First-principles data

r2SCAN+rVV10 gives Rb3Tl3CaCl8 [R-3m] a basal-plane hole effective mass of 1.6 m₀ and an effective mass of holes in the c direction of 6.1 m₀.

r2SCAN+rVV10 predicts that NH2TeF5 [P21] has an effective mass of holes at 14° to the a-axis of 5.5 m₀, an effective mass of holes in the b direction of 7.5 m₀ and a m* of holes at 14° from the normal to (001) of 7.6 m₀.

r2SCAN+U predicts that Ag₂CrO₂(PO₄) [No. 12] has an effective mass of holes in the b direction of 1.7 m₀, an effective mass of holes at 9° to the bc-plane normal of 3.7 m₀ and an effective mass of holes at 9° to the c-axis of 5.1 m₀.

r2SCAN+rVV10 gives C₈H₁₁NO₂S [No. 2] an effective mass of holes at 2° to the c-axis of 3.4 m₀, a hole effective mass at 19° from [110] of 6.0 m₀ and a hole effective mass at 12° from [11̄0] of 14 m₀.